According to r2SCAN, the (11-26) surface of La2MgSiO6 (space group R-3) has a surface energy σ of 1.42 J m⁻².
According to r²SCAN+U, rhombohedral TcV₃O₆ (space group R3, rhombohedral) has a net magnetization of 0.00 μB per atom.